DFT results

1. trigonal BeBaSbH (P3m1, no. 156): DFT (LDA) hole mass (harmonic mean over directions) 1.161 m_e
2. monoclinic NbLaSe₄ (P2/c, no. 13): DFT (r2SCAN) (remark: doubtful) hole mass (harmonic mean over directions) 0.438 m_e
3. orthorhombic Li₂Na₃I₅ (Imm2, no. 44): PBEsol+D3(BJ) (remark: doubtful) hole mass (harmonic mean over directions) 0.904 m_e
4. rhombohedral AlInO₃ (R-3, no. 148): DFT-PBEsol hole mass (harmonic mean over directions) 2.026 m_e, shear modulus (Hill average) 91.16 GPa, Young's modulus (Hill average) 237.2 GPa, elastic constant C11 352.4 GPa, elastic constant C12 152.4 GPa